Q: What does DFT-PBEsol give for In5PSb4 [R3m] (+3% biaxial strain in the (0001) plane, other dimensions held)?
A: The lowest optical phonon frequency at Γ (imaginary shown as negative) is 26.12 cm-1.

Task: estimate the PET-MAD-S 1.6 (machine-learned potential) result for tetragonal Li$_2$GaAlO$_4$ [No. 82].
Answer: lowest optical phonon frequency at Γ (imaginary shown as negative) 250.8 cm-1, isotropic average of the lattice thermal conductivity tensor at 300 K 22.07 W/(m K), 300 K lattice thermal conductivity (LTC) transverse to the c axis 19.53 W/(m K), κ$_L$ along the c axis at 300 K 27.14 W/(m K) and isotropic average of the lattice thermal conductivity tensor at 300 K in the absence of isotopic disorder 22.58 W/(m K)